{"compound": "tetragonal Co2LaGe2", "space_group": "I4/mmm", "system": "(1 0 1) facet, t_film = 11.4 Å", "method": "GGA-PBE", "specific surface energy [J/m^2]": 1.38}